## LaMg$_8$Sb$_6$ (11$\bar{2}$0) surface in R$\bar{3}$, no. 148, 8.1 Å film
r2SCAN meta-GGA results
DOS within ~0.2 eV of E$_F$: 0.307 states/eV per atom